{"formula": "zincblende zinc oxide", "case": "+2.4% biaxial strain in the (001) plane, other dimensions held", "observed": "unstrained ZnO (zinc blende, F-43m): band gap 3.27 eV", "xc": "GW (G0W0 from LDA)", "calculated lowest direct band-gap energy E_dir [eV]": 1.952}